Simulation summary

With HISS, we obtain for trigonal Ni8Zn3Zr (No. 156) a density of states within about 0.4 eV of the Fermi energy of 0.495 states/eV per atom.
With HSE06, we obtain for a thin film exposing the (11-20) face of AgHfZn (thickness ~9 Å, Mg replacing the outermost Ag atoms) a work function of 4.4 eV.
With r2SCAN, we obtain for the (110) surface plane of tetragonal AgPdZr (No. 107) (film thickness 12.3 Å) a density of states within about 0.2 eV of the Fermi energy of 0.572 states/eV per atom.
With HSE06, we obtain for the (100) surface plane of tetragonal FrK2NbO4 (No. 121) (film thickness 9.7 Å) an ionization energy of 6.3 eV.
With MS-B86bl, we obtain for the (100) surface of SrScAs (P4/nmm) (10.6 Å film) a work function of 3.1 eV.
With HSE06, we obtain for a Nb_V^{×} center in trigonal HfN4Nb2V (No. 156) (calculated in a cell of 32 atoms) a density of states within about 0.4 eV of the Fermi energy of 0.191 states/eV per atom.
With HSE06, we obtain for monoclinic AuCa2P (No. 8) a theoretical bandgap of 0.9 eV.
Calculations on a V_P^{×} center in tetragonal ordered AlP0.2Sb0.8 (No. 82) (calculated in a cell of 40 atoms) with LDA yield a theoretical widest band gap in the vicinity of the Fermi level of 0.615 eV.
With LDA, we obtain for a sheet of Sb2STe2 (Pm) (2 layers) a me* of 0.14 m_0.
Calculations on a Kr_i^{×} center in hexagonal SZr2 (No. 194) (calculated in a cell of 24 atoms) with r2SCAN yield a greatest distance moved by any host atom of 0.256 Å.
Calculations on Re substituting for Mg in akimotoite (MgSiO3) (R-3) (1 in 14) with r2SCAN yield a unit-cell parameter a of 4.731 Å, a c lattice constant of 13.69 Å, a doped-site bond distance d_avg, averaged over the 6 nearest neighbours of 2.137 Å and an atomic volume change ΔΩ/Ω0 of 0.948 %.
Calculations on tetragonal Ba2Ni3P8Pd (No. 115) with r2SCAN yield an average volume per atom of 18 Å^3/atom.